formula	symmetry	case	theory	remark	result
Br1 Cd1 Cl2 Rb1	P4/mmm	under uniaxial strain of +2% in the [001] direction	PBEsol	-	energy relative to the unstrained cell 1.511 meV/atom; uniaxial stress, positive in tension 0.929 GPa
perovskite KZnF₃	Pm3̄m	biaxially strained by +1.2% in the (110) plane	PBEsol	-	energy relative to the unstrained cell 1.193 meV/atom; mean in-plane stress, positive in tension 1.540 GPa
Ca1 O6 V2	C2/m	biaxially strained by +2.4% in the (001) plane	SevenNet-0 (machine-learned potential)	doubtful: it relaxed to a cell whose proportions differ from the given one's by over 8%	energy relative to the unstrained cell 3.897 meV/atom; mean in-plane stress, positive in tension 1.614 GPa
C1 Ca2 Ni6 Sn1	R3̄m	biaxially strained by +2.4% in the (0001) plane	SevenNet-0 (machine-learned potential)	-	energy relative to the unstrained cell 5.336 meV/atom; mean in-plane stress, positive in tension 2.201 GPa